Calculated properties

Sr on Ga's site in wurtzite GaN (P63mc) (charge 0, spin 1/2, about Cs symmetry, nucleus: Ga with 4 N at 1.93 to 1.95 Å, 3.29 Å from the atom with the most spin) was studied in r²SCAN on HSE06 geometries (remark: the isotropic part lacks core polarization; in a test radical the isotropic part was over 25% off the all-electron value), where its A_iso(⁶⁹Ga) equals -8.64 MHz and its anisotropic part (A∥ − a_iso)/2 of the ⁶⁹Ga hyperfine interaction equals 0.57 MHz.